Tl2Cu2SiS4 (space group Ibam)
functional: DD-RSH-CAM
calculated electronic band gap from the dielectric-dependent range-separated hybrid DD-RSH-CAM: 2.12 eV